First-principles data

With r²SCAN, we obtain for CsLa(NH₂)₄ (Cc) an electric field gradient Vzz at Cs of 6.72 ×10²¹ V/m², an electric field gradient asymmetry η at the cesium nucleus of 0.65, an absolute value of the nuclear quadrupole coupling constant of cesium of 0.557 MHz, a Cs NQR frequency ν_NQR (highest line) of 0.114 MHz, an electric field gradient Vzz at La of 3.01 ×10²¹ V/m² and an electric field gradient asymmetry η at the lanthanum nucleus of 0.58.
With r²SCAN, we obtain for Sr₂Ru₂Ge₂N (C2/m) an electric field gradient Vzz at Sr of 2.08 ×10²¹ V/m², an electric field gradient asymmetry η at the strontium nucleus of 0.86, an absolute value of the nuclear quadrupole coupling constant of strontium of 15.4 MHz, a Sr NQR frequency ν_NQR (highest line) of 2.40 MHz, an electric field gradient Vzz at Ru of 1.55 ×10²¹ V/m² and an electric field gradient asymmetry η at the ruthenium nucleus of 0.50.
With r2SCAN+U, we obtain for Ba₃Mo₂O₈ (C2) an electric field gradient Vzz at Mo of 6.46 ×10²¹ V/m², an electric field gradient asymmetry η at the molybdenum nucleus of 0.44, an absolute value of the nuclear quadrupole coupling constant of molybdenum of 3.44 MHz and a Mo NQR frequency ν_NQR (highest line) of 0.996 MHz.
Calculations on Rb₂Au₂Se₃ (C2/c) with r2SCAN+rVV10 yield an electric field gradient Vzz at Rb of 1.31 ×10²¹ V/m², an electric field gradient asymmetry η at the rubidium nucleus of 0.35, an absolute value of the nuclear quadrupole coupling constant of rubidium of 4.23 MHz and a Rb NQR frequency ν_NQR (highest line) of 2.16 MHz.